First-principles data

Q: What does r2SCAN+rVV10 give for a 4-atom Pt cluster on hydroxylated monoclinic HfO2(-111), with 2.3 terminal OH and 2.3 bridging OH per nm² (lowest heaped or upright form)?
A: The minimum intra-cluster Pt-Pt bond length is 2.45 Å, the shortest adsorbate–O(surface) distance is 2.06 Å, the overall charge state of the cluster from Bader charge analysis is -0.27 e, the cluster net spin magnetic moment from Hirshfeld analysis is 0.0 Bohr magnetons and the cluster/support interaction energy with the isolated cluster kept at its adsorbed geometry (positive for attraction) is 7.08 eV.